Calculated properties

a-MoO₃ (4.1 OH/nm², model of Mo native oxide) vs. a-SiO₂ (4.1 OH/nm²), initial uptake of MoCl5 after the inhibitor trimethoxy(propyl)silane (100 Pa; a layer with a one-molecule gap in each cell wherever it stays), precursor pressure at the surface 10 Pa
functional: transition-state theory on r2SCAN+rVV10 (no better than guessing on published processes)
remark: this method missed its lab check on sticking probabilities; first steps on ideal surfaces, not a film's selectivity; one patch of a glass that a learned potential made; the limits are for a further step that takes 1 s or no time; the slab has a lower form; this approach missed its lab check on selectivity; uptake on SiO2 may be too low; uptake on oxidised Mo is rough
lower-bound log₁₀ uptake-rate ratio, oxidised Mo/SiO₂, at 250 °C: -1.7
lower-bound log₁₀ uptake-rate ratio, oxidised Mo/SiO₂, at 400 °C: -1.3
lower-bound log₁₀ uptake-rate ratio, oxidised Mo/SiO₂, at 550 °C: -1.0
upper bound of the log10 uptake-rate ratio of oxidised Mo to SiO₂ at 250 °C: 1.0
upper bound of the log10 uptake-rate ratio of oxidised Mo to SiO₂ at 400 °C: 1.5
upper bound of the log10 uptake-rate ratio of oxidised Mo to SiO₂ at 550 °C: 1.5